Simulation summary

According to a dielectric-dependent hybrid with spin–orbit coupling, the β-Al1.5Ga0.5O3/β-Al0.75Ga1.25O3 interface on a (001) β-Al0.75Ga1.25O3 substrate (remark: this method failed a lab check: barrier for holes) has a hole barrier from the first layer into the second of -0.225 eV.

According to a dielectric-dependent hybrid with spin–orbit coupling, the SrZrO3/KNbO3 interface on a (001) SrZrO3 substrate has a hole barrier from the first layer into the second of -0.808 eV, a theoretical first layer's gap of 5.93 eV and a theoretical second layer's gap of 2.67 eV.

At the HSE06 with spin–orbit coupling level, Al0.375Ga0.625N/Al0.625Ga0.375N on GaN(0001) (remark: this method failed a lab check: barrier for holes) shows a hole barrier from the first layer into the second of 0.120 eV.

According to a dielectric-dependent hybrid with spin–orbit coupling, the SrHfO3/KNbO3 interface on a (001) SrHfO3 substrate has a hole barrier from the first layer into the second of -0.729 eV, a theoretical first layer's gap of 6.44 eV and a theoretical second layer's gap of 2.72 eV.

According to HSE06 with spin–orbit coupling, GaSb/Zn0.9375Cd0.0625Te on GaSb(110) has a hole barrier from the first layer into the second of 0.776 eV, a theoretical first layer's gap of 0.593 eV and a theoretical second layer's gap of 1.91 eV.

According to a dielectric-dependent hybrid with spin–orbit coupling, the K0.5Na0.5SbO3/PbHfO3 interface on a (001) KNbO3 substrate has a hole barrier from the first layer into the second of -1.21 eV, a theoretical first layer's gap of 1.90 eV and a theoretical second layer's gap of 3.06 eV.

At the a dielectric-dependent hybrid with spin–orbit coupling level, β-AlIn0.25Ga0.75O3/β-Ga2O3 on β-Ga2O3(−201) (remark: this method failed a lab check: barrier for holes) shows a hole barrier from the first layer into the second of -0.0388 eV.

According to a dielectric-dependent hybrid with spin–orbit coupling, the KTaO3/Ca0.5Pb0.5SnO3 interface on a (001) Ca0.5Pb0.5SnO3 substrate has a hole barrier from the first layer into the second of -0.719 eV, a theoretical first layer's gap of 3.73 eV and a theoretical second layer's gap of 3.34 eV.

According to a dielectric-dependent hybrid with spin–orbit coupling, β-Al0.5Ga1.5O3/β-Al0.75In0.25GaO3 on β-Ga2O3(010) (remark: this method failed a lab check: barrier for holes) has a hole barrier from the first layer into the second of 0.0528 eV.

According to HSE06 with spin–orbit coupling, the Al0.9375Ga0.0625N/In0.3125Al0.1875Ga0.5N interface on a (0001) GaN substrate (remark: this method failed a lab check: barrier for holes) has a hole barrier from the first layer into the second of -0.747 eV.

At the a dielectric-dependent hybrid with spin–orbit coupling level, LaGaO3/CaHf0.75Ti0.25O3 on SrTiO3(001) shows a hole barrier from the first layer into the second of 0.0744 eV, a theoretical first layer's gap of 5.78 eV and a theoretical second layer's gap of 5.10 eV.

At the a dielectric-dependent hybrid with spin–orbit coupling level, the β-In0.5Ga1.5O3/β-Al0.75In0.5Ga0.75O3 interface on a (001) β-In0.25Ga1.75O3 substrate (remark: this method failed a lab check: barrier for holes) shows a hole barrier from the first layer into the second of 0.0213 eV.